Relaxed structures from a DFT study of interstitial Ni at the P core of the perfect 60° dislocation in GaP (F-43m)

They can include metastable forms and reference structures, such as a clean host or a free molecule. Learned potentials proposed many of the starting structures, and made any amorphous part.

The defect in the dipole's cell (Ga288NiP288), relaxed in r2SCAN:
577
Lattice="18.2202 -18.9769 -0.8794 21.7806 18.9769 0.4988 0 0 15.4207" pbc="T T T"
P 23.851 -0.411 -0.215
P 22.122 -3.562 0.016
Ga 17.618 -2.772 0.006
Ga 24.336 -2.754 0.016
Ga 22.284 -5.931 0.135
P 15.471 -3.604 0.131
P 19.858 -16.212 0.183
Ga 15.509 -15.423 0.238
Ga 22.147 -15.413 0.178
P 22.301 -13.039 0.214
Ga 17.869 -12.252 0.241
Ga 24.572 -12.275 0.232
P 17.909 -9.891 0.248
P 24.622 -9.877 0.217
Ga 20.123 -9.088 0.207
P 20.068 -6.721 0.155
P 26.879 -6.642 0.198
Ga 15.641 -5.953 0.22
P 29.165 -3.289 0.18
P 15.656 -13.066 0.296
Ga 13.541 -9.158 0.344
Ga 26.874 -9.065 0.26
P 13.494 -6.843 0.335
Ga 29.131 -5.752 0.259
Ga 11.248 -2.945 0.379
P 11.332 -9.902 0.472
Ga 31.62 -2.631 0.469
Ga 9.124 -6.102 0.586
P 38.895 -0.422 0.627
P 6.898 -6.777 0.682
P 9.12 -3.803 0.702
P 32.248 -0.31 0.7
Ga 34.561 0.426 0.659
Ga 4.963 -2.756 0.825
P 35.065 2.758 0.798
Ga 33.122 6.764 0.915
P 5.502 -0.43 1.005
Ga 7.827 0.318 1.027
Ga 1.178 0.42 0.997
Ga 30.907 3.81 0.959
P 30.896 6.104 1.015
P 8.489 2.635 1.1
P 28.749 3.003 1.113
Ga 28.675 9.885 1.116
P 10.88 5.793 1.23
Ga 26.501 6.809 1.193
P 13.133 9.097 1.239
P 26.467 9.133 1.21
Ni 11.771 -0.655 1.265
Ga 10.903 3.34 1.257
P 24.339 5.951 1.306
Ga 13.129 6.675 1.292
P 19.873 9.079 1.33
Ga 15.39 9.885 1.307
Ga 22.089 9.883 1.303
P 22.142 12.244 1.33
P 15.45 12.276 1.311
Ga 17.723 13.038 1.35
Ga 24.357 13.062 1.288
P 15.607 2.733 1.412
Ga 17.831 3.539 1.444
Ga 24.463 3.602 1.366
P 17.693 5.915 1.364
Ga 19.911 6.712 1.358
P 17.916 15.406 1.408
P 24.517 15.419 1.363
Ga 20.203 16.213 1.413
P 22.314 2.754 1.456
Ga 16 0.368 1.588
P 20.531 -0.421 1.698
P 27.16 -0.337 1.708
Ga 22.696 0.407 1.674
P 13.925 -0.605 1.777
Ga 20.947 -2.769 1.917
P 18.762 -3.574 1.956
P 25.573 -3.508 1.986
Ga 27.827 -2.652 2.037
Ga 29.072 0.871 1.962
Ga 18.79 -15.407 2.118
Ga 21.194 -12.244 2.142
P 21.244 -9.872 2.136
Ga 23.482 -9.086 2.134
P 16.75 -6.749 2.148
P 23.447 -6.704 2.078
Ga 18.937 -5.934 2.078
Ga 25.682 -5.891 2.102
Ga 14.408 -2.874 2.115
P 16.544 -16.235 2.153
P 18.955 -13.043 2.162
Ga 14.604 -12.252 2.24
P 27.996 -9.903 2.208
Ga 16.813 -9.1 2.183
P 30.265 -6.607 2.217
P 14.621 -9.917 2.27
Ga 12.413 -6.126 2.287
P 12.322 -3.837 2.262
Ga 10.225 -9.169 2.422
Ga 32.555 -5.88 2.353
P 32.712 -3.493 2.403
P 10.211 -6.868 2.478
Ga 35.06 -2.75 2.461
Ga 5.836 -5.986 2.63
P 35.571 -0.416 2.575
Ga 37.86 0.401 2.561
P 5.895 -3.65 2.729
Ga 8.097 -2.995 2.652
Ga 31.363 0.693 2.67
Ga 34.103 3.642 2.745
P 34.177 5.968 2.823
P 2.21 -0.4 2.921
Ga 4.504 0.413 2.944
P 31.901 2.963 2.856
P 8.649 -0.712 2.964
P 5.015 2.754 2.986
Ga 7.364 3.488 3.019
P 7.465 5.884 3.049
Ga 29.803 6.83 2.966
P 29.772 9.136 3.021
Ga 27.65 3.76 3.063
P 27.608 6.069 3.104
Ga 9.746 6.645 3.13
Ga 12.008 9.935 3.147
P 10.78 -0.932 3.211
P 14.309 5.905 3.24
Ga 23.227 6.735 3.237
P 16.521 9.087 3.242
P 23.183 9.088 3.223
Ga 25.376 9.905 3.153
P 25.406 12.243 3.199
P 12.18 2.658 3.253
P 25.571 2.804 3.299
Ga 14.427 3.519 3.316
P 21.037 5.921 3.29
Ga 16.548 6.706 3.279
Ga 18.761 9.872 3.258
P 18.824 12.242 3.274
Ga 21.064 13.042 3.268
P 21.257 15.405 3.331
Ga 23.503 16.239 3.309
P 18.997 2.745 3.396
Ga 21.184 3.559 3.368
Ga 12.719 0.356 3.545
P 17.19 -0.432 3.58
P 23.85 -0.412 3.641
Ga 19.363 0.387 3.586
Ga 25.98 0.481 3.59
P 22.123 -3.563 3.874
Ga 17.634 -2.769 3.871
Ga 24.336 -2.754 3.872
P 19.856 -16.21 4.037
Ga 22.143 -15.408 4.035
P 20.069 -6.723 4.013
Ga 22.285 -5.931 3.992
P 15.513 -3.662 4.022
P 29.165 -3.289 4.035
Ga 15.508 -15.423 4.095
P 22.3 -13.035 4.069
Ga 17.869 -12.252 4.098
Ga 24.57 -12.268 4.09
P 17.909 -9.892 4.107
P 24.621 -9.873 4.072
Ga 20.123 -9.089 4.064
Ga 26.874 -9.064 4.116
P 26.879 -6.641 4.053
Ga 15.656 -5.997 4.1
Ga 29.131 -5.751 4.114
Ga 11.177 -3.034 4.148
P 15.655 -13.066 4.155
Ga 13.535 -9.149 4.22
P 13.487 -6.83 4.226
P 11.33 -9.903 4.329
Ga 31.62 -2.631 4.324
Ga 9.107 -6.145 4.427
P 6.882 -6.792 4.534
P 9.07 -3.853 4.539
P 38.888 -0.422 4.479
Ga 34.56 0.426 4.515
P 32.248 -0.31 4.556
Ga 4.981 -2.748 4.687
P 35.064 2.758 4.654
Ga 1.167 0.422 4.848
Ga 30.907 3.81 4.815
Ga 33.122 6.764 4.772
P 5.545 -0.423 4.869
Ga 7.893 0.341 4.886
P 30.896 6.104 4.871
P 8.497 2.661 4.959
P 28.749 3.004 4.969
Ga 26.498 6.804 5.048
Ga 28.667 9.872 4.97
Ga 10.915 3.365 5.13
P 10.879 5.804 5.085
Ga 13.131 6.672 5.147
P 13.133 9.095 5.094
P 26.46 9.127 5.065
Ga 24.364 13.065 5.144
Ga 24.461 3.6 5.221
P 17.696 5.919 5.22
P 24.336 5.949 5.161
Ga 19.913 6.715 5.213
P 19.875 9.081 5.185
Ga 15.39 9.883 5.162
Ga 22.091 9.885 5.158
P 22.147 12.247 5.185
P 15.45 12.274 5.165
Ga 17.722 13.037 5.205
P 24.532 15.424 5.221
P 15.627 2.732 5.279
P 22.312 2.752 5.311
Ga 17.841 3.547 5.302
P 17.913 15.405 5.263
Ga 20.199 16.212 5.267
P 13.871 -0.502 5.502
Ga 16.026 0.371 5.47
Ga 22.694 0.406 5.528
P 20.527 -0.423 5.552
P 27.161 -0.336 5.563
P 18.769 -3.574 5.819
P 25.574 -3.507 5.842
Ga 20.952 -2.769 5.778
Ga 29.073 0.872 5.818
P 23.449 -6.703 5.934
Ga 18.942 -5.935 5.937
Ga 14.344 -2.826 5.881
Ga 27.828 -2.651 5.892
P 16.544 -16.237 6.008
Ga 18.79 -15.407 5.974
P 18.955 -13.044 6.018
Ga 21.194 -12.244 5.999
P 21.245 -9.873 5.993
Ga 16.818 -9.11 6.049
Ga 23.483 -9.085 5.991
P 16.76 -6.763 6.024
Ga 25.683 -5.889 5.957
Ga 14.604 -12.252 6.1
P 14.622 -9.916 6.134
P 27.995 -9.902 6.063
P 30.265 -6.608 6.071
Ga 12.371 -6.032 6.145
P 12.237 -3.706 6.114
Ga 32.555 -5.88 6.208
Ga 10.23 -9.161 6.278
P 10.201 -6.856 6.334
P 32.711 -3.493 6.258
Ga 35.059 -2.751 6.316
P 35.571 -0.417 6.431
Ga 37.859 0.4 6.416
Ga 5.846 -5.972 6.486
Ga 8.146 -2.978 6.513
Ga 31.364 0.693 6.526
P 5.932 -3.633 6.585
Ga 34.103 3.643 6.602
P 31.901 2.964 6.712
P 34.177 5.969 6.681
P 8.79 -0.713 6.786
P 2.199 -0.401 6.764
Ga 4.488 0.415 6.783
P 5.012 2.755 6.837
Ga 29.806 6.835 6.822
Ga 7.36 3.494 6.882
Ga 27.651 3.762 6.918
P 7.463 5.888 6.904
P 29.775 9.142 6.877
P 27.61 6.072 6.959
Ga 9.745 6.645 6.991
Ga 12.007 9.934 7.002
Ga 25.38 9.91 7.008
P 12.176 2.624 7.088
P 14.305 5.895 7.096
P 21.039 5.923 7.145
Ga 16.544 6.702 7.134
Ga 23.23 6.738 7.093
P 16.519 9.084 7.097
P 23.186 9.092 7.078
Ga 18.76 9.87 7.113
P 18.823 12.24 7.129
P 25.414 12.251 7.054
Ga 21.064 13.041 7.122
P 25.572 2.806 7.154
Ga 14.414 3.505 7.169
Ga 21.188 3.562 7.225
P 21.255 15.403 7.183
Ga 23.501 16.237 7.16
Ga 12.644 0.26 7.307
P 19.002 2.75 7.254
P 17.192 -0.424 7.449
Ga 19.368 0.395 7.441
Ga 25.982 0.482 7.444
P 23.853 -0.412 7.494
P 22.127 -3.563 7.731
Ga 17.614 -2.767 7.717
Ga 24.34 -2.754 7.729
Ga 22.288 -5.931 7.849
P 15.462 -3.603 7.829
P 19.856 -16.213 7.891
Ga 15.51 -15.427 7.95
Ga 22.143 -15.411 7.89
P 22.3 -13.038 7.925
Ga 24.569 -12.27 7.947
P 24.622 -9.873 7.928
Ga 20.126 -9.089 7.921
P 20.073 -6.723 7.87
P 26.879 -6.638 7.907
Ga 15.634 -5.954 7.936
P 29.166 -3.288 7.89
P 15.658 -13.071 8.01
Ga 17.872 -12.256 7.958
P 17.914 -9.897 7.969
Ga 26.872 -9.059 7.969
Ga 29.132 -5.75 7.969
P 10.655 -0.675 7.968
Ga 13.526 -9.117 8.065
P 13.465 -6.786 8.065
Ga 11.184 -2.943 8.081
P 11.329 -9.893 8.188
Ga 31.62 -2.63 8.179
Ga 9.106 -6.136 8.288
P 38.89 -0.424 8.333
P 6.883 -6.787 8.392
P 9.092 -3.848 8.403
P 32.249 -0.31 8.412
Ga 34.561 0.426 8.371
Ga 4.974 -2.753 8.535
P 35.065 2.758 8.51
Ga 33.123 6.771 8.629
P 5.495 -0.43 8.704
Ga 7.83 0.295 8.664
Ga 1.169 0.42 8.701
Ga 30.908 3.813 8.67
P 30.898 6.108 8.727
P 8.481 2.629 8.798
P 28.75 3.006 8.825
Ga 28.669 9.877 8.826
P 10.876 5.786 8.934
Ga 26.5 6.807 8.903
P 13.132 9.092 8.948
P 26.463 9.13 8.92
Ga 10.902 3.329 8.963
P 24.339 5.951 9.016
Ga 13.123 6.667 9
P 19.874 9.081 9.04
Ga 15.388 9.881 9.016
Ga 22.091 9.885 9.013
P 22.145 12.245 9.04
P 15.449 12.273 9.02
Ga 24.361 13.063 8.998
P 15.623 2.734 9.135
Ga 24.464 3.602 9.076
P 17.695 5.919 9.075
Ga 19.913 6.715 9.068
Ga 17.721 13.036 9.059
P 17.914 15.404 9.117
P 24.527 15.419 9.071
Ga 20.2 16.211 9.121
P 22.316 2.754 9.167
Ga 17.839 3.547 9.158
P 13.854 -0.496 9.316
Ga 16.011 0.376 9.334
P 20.533 -0.42 9.403
P 27.163 -0.335 9.417
Ga 22.699 0.408 9.381
Ga 20.945 -2.768 9.627
P 18.757 -3.57 9.664
P 25.576 -3.507 9.698
Ga 14.339 -2.808 9.741
Ga 27.829 -2.651 9.748
Ga 29.074 0.873 9.672
Ga 18.793 -15.411 9.83
P 21.248 -9.874 9.849
Ga 23.485 -9.086 9.848
P 23.451 -6.704 9.79
Ga 18.937 -5.931 9.787
Ga 25.685 -5.891 9.814
P 16.547 -16.24 9.863
P 18.959 -13.048 9.875
Ga 14.604 -12.248 9.945
Ga 21.197 -12.246 9.855
P 27.994 -9.897 9.912
Ga 16.812 -9.092 9.896
P 16.746 -6.737 9.861
P 30.265 -6.606 9.926
P 14.62 -9.91 9.971
Ga 12.368 -6.026 10.012
P 12.24 -3.703 10.006
Ga 10.229 -9.152 10.139
Ga 32.555 -5.88 10.062
P 32.712 -3.493 10.113
P 10.197 -6.847 10.197
Ga 35.06 -2.751 10.171
Ga 5.843 -5.97 10.343
P 35.573 -0.418 10.286
Ga 37.863 0.397 10.272
P 5.925 -3.635 10.437
Ga 8.134 -2.959 10.361
Ga 31.365 0.694 10.382
Ga 34.104 3.644 10.456
P 34.178 5.972 10.535
P 8.741 -0.692 10.591
P 2.194 -0.403 10.621
Ga 4.481 0.408 10.638
P 31.901 2.965 10.567
P 5.008 2.747 10.691
Ga 7.36 3.473 10.726
Ga 29.806 6.838 10.677
P 29.775 9.145 10.733
Ga 27.651 3.764 10.774
P 7.464 5.876 10.755
P 27.611 6.074 10.814
Ga 9.741 6.652 10.829
P 12.167 2.621 10.931
P 14.303 5.897 10.948
Ga 23.231 6.739 10.948
P 23.186 9.092 10.933
Ga 12.007 9.937 10.854
Ga 25.379 9.91 10.864
P 25.412 12.25 10.91
P 25.573 2.806 11.009
Ga 14.405 3.505 11.02
P 21.04 5.925 11
Ga 16.543 6.703 10.989
P 16.519 9.085 10.952
Ga 18.759 9.871 10.968
P 18.822 12.24 10.983
Ga 21.064 13.041 10.977
P 21.255 15.403 11.038
Ga 23.502 16.235 11.014
Ga 12.606 0.244 11.146
P 19.005 2.754 11.108
Ga 21.191 3.564 11.08
P 17.208 -0.42 11.294
P 23.854 -0.411 11.349
Ga 19.378 0.399 11.292
Ga 25.983 0.483 11.299
P 22.122 -3.562 11.582
Ga 17.619 -2.764 11.572
Ga 24.337 -2.753 11.582
P 19.858 -16.215 11.749
Ga 22.146 -15.414 11.744
P 20.07 -6.721 11.72
Ga 22.285 -5.93 11.701
P 15.465 -3.587 11.687
P 29.166 -3.288 11.746
Ga 15.51 -15.425 11.802
P 22.303 -13.041 11.781
Ga 17.871 -12.252 11.808
Ga 24.574 -12.277 11.799
P 17.91 -9.89 11.815
P 24.624 -9.879 11.784
Ga 20.125 -9.088 11.773
Ga 26.875 -9.066 11.826
P 26.88 -6.643 11.765
Ga 15.636 -5.942 11.789
Ga 29.132 -5.752 11.825
P 10.581 -0.648 11.847
P 15.658 -13.069 11.858
Ga 13.535 -9.137 11.91
P 13.482 -6.814 11.903
P 11.331 -9.894 12.043
Ga 11.173 -2.92 11.972
Ga 31.622 -2.631 12.034
P 6.883 -6.785 12.249
Ga 9.104 -6.115 12.152
P 38.891 -0.424 12.191
Ga 34.563 0.425 12.225
P 9.074 -3.824 12.266
P 32.251 -0.311 12.266
Ga 4.971 -2.754 12.388
P 35.066 2.757 12.363
Ga 7.852 0.277 12.523
Ga 30.908 3.813 12.525
Ga 33.122 6.771 12.483
P 5.496 -0.437 12.556
Ga 1.171 0.418 12.561
P 30.898 6.108 12.582
P 8.486 2.624 12.652
P 28.75 3.006 12.68
Ga 28.669 9.88 12.682
Ga 10.882 3.379 12.775
P 10.872 5.816 12.775
Ga 13.126 6.679 12.848
Ga 26.499 6.807 12.759
P 13.132 9.1 12.801
P 26.463 9.13 12.776
Ga 24.463 3.602 12.931
P 17.698 5.925 12.929
P 24.338 5.951 12.871
Ga 19.915 6.718 12.922
P 19.875 9.083 12.895
Ga 15.39 9.885 12.87
Ga 22.091 9.885 12.868
P 22.144 12.245 12.895
P 15.45 12.276 12.875
Ga 17.722 13.038 12.914
Ga 24.36 13.062 12.853
P 24.525 15.416 12.926
P 15.629 2.742 12.984
P 22.315 2.754 13.022
Ga 17.843 3.554 13.011
P 17.914 15.405 12.972
Ga 20.2 16.212 12.976
P 13.896 -0.472 13.146
Ga 16.045 0.382 13.178
Ga 22.699 0.408 13.237
P 20.534 -0.42 13.258
P 27.161 -0.335 13.273
P 18.76 -3.572 13.518
Ga 20.946 -2.768 13.481
Ga 29.073 0.873 13.526
P 23.448 -6.705 13.643
Ga 18.937 -5.932 13.64
P 25.574 -3.507 13.552
Ga 14.341 -2.796 13.612
Ga 27.828 -2.651 13.602
P 16.545 -16.236 13.719
Ga 18.792 -15.409 13.684
P 18.956 -13.045 13.728
Ga 21.196 -12.246 13.708
P 21.245 -9.874 13.702
Ga 16.813 -9.095 13.746
Ga 23.484 -9.087 13.7
P 16.749 -6.741 13.71
Ga 25.683 -5.891 13.668
Ga 14.606 -12.256 13.798
P 14.625 -9.922 13.821
P 27.996 -9.906 13.773
P 30.265 -6.608 13.782
Ga 12.397 -6.072 13.848
P 12.278 -3.769 13.835
Ga 32.555 -5.88 13.919
Ga 10.228 -9.151 13.993
P 10.207 -6.846 14.049
P 32.713 -3.493 13.969
Ga 35.061 -2.751 14.027
P 35.574 -0.417 14.142
Ga 37.864 0.4 14.129
Ga 5.833 -5.986 14.201
Ga 8.099 -2.991 14.237
Ga 31.364 0.693 14.235
P 5.897 -3.654 14.298
Ga 34.104 3.642 14.31
P 31.901 2.963 14.421
P 34.178 5.968 14.388
P 8.594 -0.701 14.522
P 2.202 -0.403 14.482
Ga 4.493 0.408 14.49
P 5.014 2.747 14.548
Ga 29.806 6.837 14.532
Ga 7.366 3.471 14.574
Ga 27.651 3.763 14.629
P 7.467 5.873 14.613
P 29.776 9.145 14.587
P 27.61 6.073 14.67
Ga 9.746 6.639 14.694
Ga 12.007 9.934 14.711
Ga 25.375 9.905 14.72
P 10.741 -0.852 14.777
P 12.162 2.763 14.75
P 14.313 5.928 14.802
Ga 16.554 6.717 14.844
Ga 23.228 6.736 14.803
P 16.524 9.095 14.807
P 23.182 9.089 14.789
Ga 18.764 9.876 14.823
P 18.824 12.244 14.839
P 25.404 12.242 14.766
Ga 21.064 13.043 14.832
Ga 12.646 0.473 14.862
P 25.572 2.806 14.865
Ga 14.434 3.552 14.865
Ga 21.187 3.562 14.935
P 21.038 5.923 14.855
P 21.255 15.404 14.894
Ga 23.501 16.236 14.868
P 19.001 2.75 14.962
P 17.209 -0.426 15.148
Ga 19.378 0.394 15.15
Ga 25.981 0.482 15.155
